DFT results

LAK on r2SCAN geometries gives a Ga atom (bonded to 5 O; 3.69 Å from the defect) at an O vacancy (charge +2; the missing O was bonded to 1 In, 1 Ga and 2 Zn; nearest metals Zn at 1.9 Å, Ga at 2.0 Å, In at 2.0 Å, Zn at 2.7 Å and Zn at 3.7 Å) in amorphous oxide with a metal composition of In:Ga:Zn = 2:1:1 (remark: such values missed their lab check; a learned potential made the glass; includes a lasting rearrangement of the glass) a ⁷¹Ga quadrupolar coupling constant C_Q of -18.3 MHz. r²SCAN predicts that a Ga atom (bonded to 4 O at 1.80 to 1.89 Å) (the lower in coupling of 2 such) in amorphous InGaZnO4 (cooled at 270 K/ps) (defect-free, quenched sample 5) (remark: such values missed their lab check; a learned potential made the glass) has a ⁷¹Ga quadrupolar coupling constant C_Q of 15.9 MHz and an EFG asymmetry parameter η of 0.35. HSE06 on r2SCAN geometries predicts that a Ga atom (with a share of the trapped electrons; neighbours O at 1.85, 1.91 and 1.99 Å; nearest metal Zn at 2.33 Å; 3.67 Å from the defect) at interstitial H (charge -1; as a hydroxyl; nearest metals Ga at 2.5 Å, Zn at 2.5 Å, Ga at 2.6 Å, In at 3.0 Å and Zn at 3.4 Å) in amorphous oxide with a metal composition of In:Ga:Zn = 1:3:2 (remark: such values missed their lab check; a learned potential made the glass; metals trap two of the electrons, and in HSE06 such forms are almost never as stable as charge +1) has a ⁷¹Ga quadrupolar coupling constant C_Q of -31.4 MHz and an EFG asymmetry parameter η of 0.69. LAK on r2SCAN geometries gives a Ga atom (bonded to 5 O; to 4 O without the defect; 3.31 Å from the defect) at interstitial H (charge -1; as H on metal; nearest metals Ga at 1.6 Å, Ga at 2.2 Å, Ga at 2.5 Å, Ga at 2.6 Å and Ga at 3.2 Å) in am-Ga₂O₃ (remark: such values missed their lab check; a learned potential made the glass; usually not the lowest form at this charge; includes a lasting rearrangement of the glass) a ⁷¹Ga quadrupolar coupling constant C_Q of -14.7 MHz. HSE06 on r2SCAN geometries predicts that a Ga atom (bonded to 4 O at 1.82 to 1.89 Å) in amorphous oxide with a metal composition of In:Ga:Zn = 1:3:6 (melt-quench model no. 1, without defects) (remark: such values missed their lab check; a learned potential made the glass; the sign means little, as η is near 1) has a ⁷¹Ga quadrupolar coupling constant C_Q of 23.3 MHz. LAK on r2SCAN geometries gives a Ga atom (bonded to 4 O; 2.42 Å from the defect) at an O vacancy (charge +2; the missing O was bonded to 1 In, 1 Ga and 1 Zn; nearest metals Zn at 2.1 Å, Ga at 2.4 Å, In at 2.5 Å, In at 3.0 Å and Zn at 3.0 Å) in amorphous oxide with a metal composition of In:Ga:Zn = 4:2:3 (remark: such values missed their lab check; a learned potential made the glass) a ⁷¹Ga quadrupolar coupling constant C_Q of 31.0 MHz. r²SCAN predicts that a Ga atom (bonded to 4 O; 3.02 Å from the defect) at an O vacancy (charge 0; the missing O was bonded to 1 In, 1 Ga and 2 Zn; nearest metals In at 1.4 Å, Zn at 1.8 Å, Zn at 2.6 Å, Ga at 3.0 Å and Ga at 3.6 Å) in amorphous In-Ga-Zn oxide (In:Ga:Zn = 3:1:2) (remark: such values missed their lab check; a learned potential made the glass) has a ⁷¹Ga quadrupolar coupling constant C_Q of -17.7 MHz and an EFG asymmetry parameter η of 0.47. HSE06 on r2SCAN geometries gives a Ga atom (bonded to 4 O; 3.90 Å from the defect) at an O vacancy (charge +2; the missing O was bonded to 2 Ga and 1 Zn; nearest metals Zn at 2.2 Å, Ga at 2.3 Å, Ga at 2.3 Å, Ga at 3.0 Å and Ga at 3.2 Å) in amorphous oxide with a metal composition of In:Ga:Zn = 1:2:1 (remark: such values missed their lab check; a learned potential made the glass) a ⁷¹Ga quadrupolar coupling constant C_Q of 20.7 MHz. HSE06 on r2SCAN geometries gives a Ga atom (bonded to 4 O; 2.38 Å from the defect) at interstitial H (charge +1; as a hydroxyl; nearest metals Ga at 2.4 Å, In at 2.6 Å, In at 2.7 Å, In at 2.8 Å and In at 3.1 Å) in amorphous oxide with a metal composition of In:Ga:Zn = 2:1:3 (remark: such values missed their lab check; a learned potential made the glass) a ⁷¹Ga quadrupolar coupling constant C_Q of 12.7 MHz. r²SCAN predicts that a Ga atom (bonded to 4 O; 3.32 Å from the defect) at an O vacancy holding one H (charge +1; as H on metal; the missing O was bonded to 2 In and 1 Ga; nearest metals Ga at 1.6 Å, In at 2.2 Å, In at 2.6 Å, In at 3.2 Å and In at 3.6 Å) in amorphous oxide with a metal composition of In:Ga:Zn = 3:1:1 (remark: such values missed their lab check; a learned potential made the glass; the sign means little, as η is near 1) has a ⁷¹Ga quadrupolar coupling constant C_Q of -13.4 MHz and an EFG asymmetry parameter η of 0.98.